{"formula": "orthorhombic GaSc", "sg": "Cmcm, no. 63", "xc": "r2SCAN", "remark": "the magnetic order is undecided", "magnetic moment [μB/atom]": 0.10}
{"formula": "monoclinic AlZr6Ge", "sg": "C2/m, no. 12", "xc": "r2SCAN", "density [g/cm³]": 6.34, "energy above competing phases [meV/atom]": 65, "cohesive energy [eV/atom]": 5.59, "states at Fermi level [per eV per atom]": 0.64}
{"formula": "monoclinic GeMo2O7", "sg": "P2_1, no. 4", "xc": "r2SCAN+rVV10", "formation energy [eV/atom]": -1.99}
{"formula": "monoclinic VCuNaF7", "sg": "C2/c, no. 15", "xc": "HSE06", "volume [Å³/atom]": 14.6}
{"formula": "trigonal Fe2Mn2O5", "sg": "P3m1, no. 156", "xc": "the RPA on the spins' coupling (on r2SCAN+U's orbitals)", "lead of parallel spins by the RPA [meV per magnetic atom]": -259}
{"formula": "monoclinic NbSc2O5", "sg": "C2/m, no. 12", "xc": "r2SCAN", "volume [Å³/atom]": 13.2}
{"formula": "tetragonal W9Si", "sg": "P4/mmm, no. 123", "xc": "r2SCAN", "volume [Å³/atom]": 15.5}
{"formula": "ScTi3Sb4", "sg": "R-3m", "xc": "r2SCAN+rVV10", "density [g/cm³]": 6.19, "energy above competing phases [meV/atom]": 3, "cohesive energy [eV/atom]": 4.48, "states at Fermi level [per eV per atom]": 0.59}
{"formula": "hexagonal VSi2N4", "sg": "P6_3/mmc, no. 194", "case": "double counting: following, bands: pbesol, kelvin: 600", "xc": "PBEsol+DMFT at 600 K, paramagnetic", "paramagnet's gap by DMFT [eV]": 0.0, "mass enhancement by DMFT": 1.90, "electronic heat capacity coefficient γ by DMFT, per formula unit [mJ/(mol K²)]": 15.1, "paramagnet's largest lasting local moment along one axis by DMFT [μB]": 0.50, "largest instantaneous local moment along one axis by DMFT [μB]": 1.68}
{"formula": "orthorhombic FeF3 (iron trifluoride)", "sg": "Pmmn, no. 59", "xc": "r2SCAN+U", "formation energy [eV/atom]": -2.48, "experiment": "FeF3 (R-3c): formation enthalpy = -1042 kJ/mol (298 K)"}
{"formula": "orthorhombic Nb2TaTe5", "sg": "C222_1, no. 20", "xc": "r2SCAN+rVV10", "formation energy [eV/atom]": -0.48}
{"formula": "tetragonal CuTaLaSi", "sg": "P4/nmm, no. 129", "xc": "r2SCAN", "formation energy [eV/atom]": -0.25}